## bare copper(111), (cyclopentadienyl)tris(dimethylamido)hafnium adsorbed on a full inhibitor layer of butanoic acid (bound by nPrCOOH → C4H7O2* + ½ H2; 6.1 per nm²), supercell area of 1.48 nm²
optB88-vdW//r2SCAN+rVV10 results
remark: not checked against measurements
ΔE_ads for the molecularly adsorbed state (negative = stable): -0.75 eV

## TiN (100), bare, reaction [C4H9S]* + InCp → C5H5* + [C4H9S]In (InCp = (cyclopentadienyl)indium) at a full inhibitor layer of butanethiol (bound by BuSH → C4H9S* + ½ H2; 5.6 per nm²), in-plane cell area 1.78 nm², pressure of the gas 10 Pa
transition-state theory on r2SCAN+rVV10 results
remark: not checked against measurements; from a constrained structure, not a true saddle; the final products' energy is unknown; the reference layer relaxed to a lower form; with estimated vibrations
log10 of the net turnover frequency in s⁻¹ at 150 °C, neglecting competing reactions: -40.0
log10 of the net turnover frequency in s⁻¹ at 250 °C, neglecting competing reactions: -32.3
log10 of the net turnover frequency in s⁻¹ at 350 °C, neglecting competing reactions: -27.0

## bare W(110), reaction Al(iBu)3 → C12H26Al* + H* (by C-H scission; Al(iBu)3 = triisobutylaluminium) at a full inhibitor layer of butanethiol (bound by BuSH → C4H9S* + ½ H2; 6.1 per nm²), less one molecule per cell,, 1.48 nm² cell
r2SCAN+rVV10 results
remark: not checked against measurements; the reference layer relaxed to a lower form
reaction energy with the products still adsorbed, referenced to the separated reactants: 0.04 eV

## bare Ru(0001), reaction [C8H18O3P]H* + HfCp(NMe2)3 → [C8H18O3P]Hf(C5H5)(NMe2)2* + HNMe2 (HfCp(NMe2)3 = (cyclopentadienyl)tris(dimethylamido)hafnium) at a full inhibitor layer of octylphosphonic acid (bound by OctPO3H2 → PC8H18O3* + ½ H2; 5.7 per nm²), 1.57 nm² cell, gas at 10 Pa
transition-state theory on r2SCAN+rVV10 results
remark: not checked against measurements; a lower path may exist; a structure isn't fully relaxed; an inhibitor lifts off the surface, over an unknown barrier; from a constrained structure, not a true saddle; the final products' energy is unknown; with estimated vibrations
log10 of the net turnover frequency in s⁻¹ at 150 °C, neglecting competing reactions: -128.2
log10 of the net turnover frequency in s⁻¹ at 250 °C, neglecting competing reactions: -105.1
log10 of the net turnover frequency in s⁻¹ at 350 °C, neglecting competing reactions: -89.3

## amorphous SiO2 with 4.1 OH per nm², bis(ethylcyclopentadienyl)ruthenium adsorbed on a full inhibitor layer of (dimethylamino)dimethyl(octyl)silane (bound by SiMe2(nOct)(NMe2) + H* → SiC10H23* + C2H7N; 2.8 per nm²), less one molecule per cell,, 1.45 nm² cell
optB88-vdW//r2SCAN+rVV10 results
remark: not checked against measurements; a better pose may have been missed; one patch of a glass that a learned potential made; the reference layer relaxed to a lower form; the slab has a lower form
ΔE_ads for the molecularly adsorbed state (negative = stable): -1.20 eV

## amorphous HfO2 with 6.7 OH per nm², reaction O-H* + MoCp2H2 → O-MoH2(C5H5)* + CpH (MoCp2H2 = bis(cyclopentadienyl)dihydridomolybdenum), 1.19 nm² cell
r2SCAN+rVV10 results
remark: not checked against measurements; one patch of a glass that a learned potential made
reaction energy with the products still adsorbed, referenced to the separated reactants: 0.16 eV
overall energy change of reaction from isolated reactants to isolated products: 1.47 eV
reaction energy between isolated reactants and isolated products, surface annealed: 0.60 eV
energy required to desorb the gaseous product: 1.31 eV

## a-Si3N4 with 4.3 NH2/nm² and 4.3 NH/nm², reaction N-H* + HfCl4 → N-HfCl3* + HCl at a full inhibitor layer of pinacolborane (bound by HBpin + H* → BC6H12O2* + H2; 1.7 per nm²), in-plane cell area 1.16 nm², pressure of the gas 10 Pa
transition-state theory on r2SCAN+rVV10 results
remark: not checked against measurements; its edge-sharing tetrahedra may be unusually reactive; one patch of a glass that a learned potential made; the separated products may be too high; the slab has a lower form; with estimated vibrations
EA (Arrhenius) for volatile product desorption at 250 °C: 0.55 eV
lg(A/s⁻¹), desorption of the gaseous product, T = 250 °C: 15.8
log10 of the desorption rate constant of the gaseous product in s⁻¹ at 250 °C: 10.5

## amorphous Al2O3 at 7.2 OH·nm⁻² bearing the O-Mo(PhEt)(PhEt·H)* species left when Mo(PhEt)2 reacts with O-H* and the H goes onto one ethylbenzene ring, reaction Mo(PhEt)(PhEt·H)* + H2 → MoH(PhEt)* + PhEt·H2, supercell area of 2.22 nm²
rev-vdW-DF2//r2SCAN+rVV10 results
remark: not checked against measurements; one patch of a glass that a learned potential made; the slab has a lower form
reaction energy with the products still adsorbed, referenced to the separated reactants: 0.63 eV
overall energy change of reaction from isolated reactants to isolated products: 1.81 eV
energy required to desorb the gaseous product: 1.18 eV

## a-Si2N2O with NH2, OH and NH surface densities of 1.7, 3.4 and 3.4 nm⁻², reaction N-H* + Ru(PhEt)(Et-chd) → N-Ru(Et-chd)(PhEt·H)* (Ru(PhEt)(Et-chd) = (1-ethyl-1,4-cyclohexadiene)(ethylbenzene)ruthenium), in-plane cell area 1.18 nm², pressure of the gas 10 Pa
transition-state theory on HSE06-D3(BJ)//r2SCAN+rVV10 results
remark: r2SCAN+rVV10 missed its lab check on sticking probabilities; a lower path may exist; crowded by its periodic images; its edge-sharing tetrahedra may be unusually reactive; one patch of a glass that a learned potential made; the slab has a lower form; with estimated vibrations
log10 k_fwd (k_fwd in s⁻¹, adsorbed reactant) at 250 °C: -8.0

## bare Mo(110) versus β-Si3N4(0001) with 6.0 Cl and 6.0 NH per nm², initial uptake of MoCl5 with no inhibitor, P_prec = 10 Pa
transition-state theory on rev-vdW-DF2//r2SCAN+rVV10 (no better than guessing on published processes) results
remark: this method missed its lab check on sticking probabilities; first steps on ideal surfaces, not a film's selectivity; this approach missed its lab check on selectivity; uptake on Mo(110) may be too high
log10(r(Mo(110))/r(chlorinated Si3N4)) at 250 °C: 19.1
log10(r(Mo(110))/r(chlorinated Si3N4)) at 400 °C: 16.0

## bare Mo(110), MoCl5 adsorbed on a full inhibitor layer of benzoic acid (bound by PhCOOH → C7H5O2* + ½ H2; 2.0 per nm²), less one molecule per cell,, 1.54 nm² cell
optB88-vdW//r2SCAN+rVV10 results
remark: not checked against measurements; the adsorbed precursor has a lower state, perhaps behind a barrier
ΔE_ads for the molecularly adsorbed state (negative = stable): -6.10 eV

## distorted cubic TaN(100), bare, reaction BuSH → SBu* + H* (by S-H scission, with the H going to the surface's N; BuSH = butanethiol), supercell area of 1.54 nm²
r2SCAN+rVV10 results
remark: a structure isn't fully relaxed; the ideal slab's distortion is peculiar to this cell
Bader charge on the reacting Ta atom in the transition state: 1.91 e
Bader charge on the reacting N atom in the transition state: -1.74 e
Bader charge on the reacting S atom in the transition state: -0.40 e
Bader charge on the reacting H atom in the transition state: 0.27 e

## amorphous Ta2O5 with 4.7 OH per nm², carrying the product of O-H* + MoOCl4 → O-MoOCl3* + HCl, H2 adsorbed, 1.27 nm² cell, gas at 10 Pa
transition-state theory on HSE06-D3(BJ)//r2SCAN+rVV10 results
remark: not checked against measurements; one patch of a glass that a learned potential made; the precursor's own reaction is doubtful; the slab has a lower form
log10 of the equilibrium fractional coverage of the molecular (non-dissociated) precursor state at 250 °C, ignoring its reactions: -7.6

## amorphous TiO2 with 4.1 OH per nm², carrying the product of O-H* + Mo(MeCp)(CO)2(NO) → O-Mo(CO)2(NO)* + MeCpH, reaction Mo(CO)2(NO)* + H2 → Mo(CO)(NO)(H2)* + CO, in-plane cell area 1.46 nm², pressure of the gas 10 Pa
transition-state theory on optB88-vdW//r2SCAN+rVV10 results
remark: not checked against measurements; one patch of a glass that a learned potential made; with estimated vibrations
log10 k_fwd (k_fwd in s⁻¹, adsorbed reactant) at 250 °C: -5.4

## (0001) surface of wurtzite CoO bearing 5.7 bridging OH groups per square nanometre, representing cobalt native oxide, reaction Ru(tmm)(CO)3 → C7H5O3Ru* + H* (by C-H scission; Ru(tmm)(CO)3 = tricarbonyl(trimethylenemethane)ruthenium) at a full inhibitor layer of butanethiol (bound by BuSH + OH* → C4H9S* + H2O; 5.7 per nm²), in-plane cell area 1.40 nm², pressure of the gas 10 Pa
transition-state theory on optB88-vdW//r2SCAN+rVV10 results
remark: not checked against measurements; a structure isn't fully relaxed; from a constrained structure, not a true saddle; the final products' energy is unknown; this method nearly closes the oxide's gap; with estimated vibrations
log10 of the net turnover frequency in s⁻¹ at 150 °C, neglecting competing reactions: -72.6
log10 of the net turnover frequency in s⁻¹ at 250 °C, neglecting competing reactions: -58.9
log10 of the net turnover frequency in s⁻¹ at 350 °C, neglecting competing reactions: -49.5

## Cu2O(100) with 5.6 bridging OH per 100 Å² (model for the native oxide on copper), reaction Ru(cymene)(chd) → C16H21Ru* + H* (by C-H scission, and then H2O leaves to the gas, taking the surface's OH with it; Ru(cymene)(chd) = (1,3-cyclohexadiene)(p-cymene)ruthenium), supercell area of 1.43 nm²
rev-vdW-DF2//r2SCAN+rVV10 results
remark: r2SCAN+rVV10 missed its lab check on barriers; a lower path may exist; crowded by its periodic images
activation barrier relative to the adsorbed state: 1.53 eV